First-principles data

rev-vdW-DF2 run on single Hf-for-Si substitution 1.6 Å under the mixed Ni–Si termination of NiSi(010), indices refer to a cell with b < a < c (remark: metastable, as a structure with a displaced host atom lies lower) finished: height h of Hf above the top atoms of the bare surface = -1.39 angstrom, off-centre displacement of the hafnium atom = 0.42 angstrom, Hf–Ni NN distance = 2.46 angstrom, Hf–Si NN distance = 2.79 angstrom, q_Bader(Hf) = 1.46 e, Δr_max (host atoms) = 0.62 angstrom